First-principles data

NO₄Sc₆ in C2 was studied in DFT (PBEsol), where its formation energy equals -2.67 eV/atom.
Hf5ZrMnZn5 in Imm2 was studied in hybrid DFT (HSE06) (remark: doubtful: it includes the strain energy of another functional's geometry), where its formation energy equals -0.09 eV/atom.
Within optB86b-vdW, Co₂Fe₃Ni₃ in P3m1 (remark: doubtful: it includes the strain energy of another functional's geometry) is found to have a formation energy of 0.04 eV/atom.
LuAgTe2 in P-3m1 was studied in hybrid DFT (HSE06), where its formation energy equals -1.04 eV/atom.
Within MACE-MPA-0 (machine-learned potential), Fe₃Ga₁₂Ni in Amm2 is found to have a formation energy of -0.23 eV/atom.
N₂ScTa in P6₃/mmc was studied in DFT (PBEsol), where its formation energy equals -1.87 eV/atom.
AgCoZr₄ in P4/mcc was studied in GAM (remark: doubtful: it includes the strain energy of another functional's geometry), where its formation energy equals 0.03 eV/atom.
Co₂Cu₄Pt in P1 was studied in DFT (r2SCAN) (remark: doubtful: it includes the strain energy of another functional's geometry), where its formation energy equals 0.04 eV/atom.